Calculated properties

trigonal Hf1 S4 Sn1 (space group P-3m1, no. 164), +1% [11-20] uniaxial strain, lateral dimensions fixed | HSE06@PBE | theoretical smallest direct gap: 2.552 eV
rhombohedral ordered Mg0.2Zn0.8O (space group R-3m, no. 166) | DFT-PBE | volume: 10 Å³ per atom